rev-vdW-DF2 run on Mo(cyclo-CCHCHCHCHCH)(C6H6)(ads) on Mo(111) (remark: this method missed its lab check) finished: formation energy, ΔE_form, using solid Mo, CH4 gas and H2 gas as references = 9.43 eV